Calculated properties

With a learned potential, quasi-harmonic to first order, on a structure that the potential relaxed and DFT didn't, we obtain for ilmenite-type CoMnO3 an αL (directional avg., 300 K, ML potential) of 6.9 ppm/K, an average linear CTE (300–1000 K, MLIP) of 8.5 ppm/K, a Grüneisen parameter γ at 300 K (MLIP) of 1.25, a MLIP-predicted isochoric thermal pressure coefficient at 300 K of 3.97 MPa/K, a MLIP-predicted coefficient of thermal expansion αa at 300 K of 6.1 ppm/K and a coefficient of thermal expansion in the b direction at 300 K calculated with a machine learning interatomic potential of 6.1 ppm/K. With DFT-r2SCAN, we obtain for CsUTaO6 (space group Pnma) a volume per atom of 17.5 A^3/atom. Calculations on K2Be3As3 (space group P-62m) with DFT-PBEsol yield a logarithmic average phonon frequency ω_log of 16.9 meV, a London magnetic penetration depth of the defect-free crystal of 90 nm, a clean-limit coherence length of 98 nm, a Fermi-surface variation of the superconducting energy gap Δ of 117 % and a product λ⟨ω²⟩ of EPC constant and mean square phonon frequency of 650 meV². With DFT-r2SCAN, we obtain for SrAu2Al2 (space group I4/mmm) a ΔHf of -0.61 eV/atom. With r2SCAN+rVV10, we obtain for CaMg2Sb2 (space group P-3m1) a conduction-band effective mass of 0.33 m0. Calculations on Rb2BiCl3F2 (space group P21/m) with r2SCAN+rVV10 yield a mass per unit volume of 4.36 g/cm3 and a cohesive energy of 3.49 eV/atom. With DFT-r2SCAN, we obtain for ScCd3 (space group P63/mmc) a ΔHf of -0.24 eV/atom. With r2SCAN, from the optical spectrum, we obtain for delta-Pd2Al3 an intraband plasma frequency of 5.91 eV. With the learned potential PET-MAD, at its own relaxed structure and not DFT's, we obtain for Hf2SI2 (space group P-3m1) a mean atomic volume of the MLFF-optimized structure of 25.88 A^3/atom, a formation energy from a machine learning potential at its own optimized geometries of -1.083 eV/atom and a MLIP energy above competing phases (MLIP-relaxed structures) of 139 meV/atom. With r2SCAN+rVV10, we obtain for NaMo2P4H (space group P21/m) a static k value of 20.3. With DFT-r2SCAN, we obtain for CsVN2 (space group Fd-3m) an electronic dielectric constant of 12.98, a minimum optical phonon frequency at q = 0 of 92 cm^-1 and a highest optical phonon frequency for q → 0 including the nonanalytic term of 1036 cm^-1. Calculations on nordenskiöldine (CaSn(BO3)2) with DFT-HSE06 yield a computed band gap of 5.87 eV. Calculations on Zr6MoBi2 (space group P-62m) with DFT-PBEsol yield a ΔHf of -0.29 eV/atom. With DFT-r2SCAN, we obtain for LaIr3Ga2 (space group P6/mmm) a mass per unit volume of 13.17 g/cm3, an energy above the convex hull of competing phases of 25 meV/atom, a cohesive energy of 5.89 eV/atom and an electronic DOS g(EF) of 0.43 per eV per atom. Calculations on Au3Sc2InO6 (space group P63/mcm) with r2SCAN+rVV10 with independent particles and HSE06's gap, at long wavelengths yield a zero-frequency birefringence at the independent-particle level of 0.237 and a static refractive index in the independent-particle approximation of 2.43. With DFT-HSE06, we obtain for KZnSb (space group P-6m2) a computed band gap of 1.24 eV.